Crystal	Space group	System	Functional	Valence band maximum below the vacuum level [eV]
(11-20)-oriented rhombohedral lithium niobate surface	R3c, rhombohedral	7.7 Å thick film	HSE06@PBE	8.34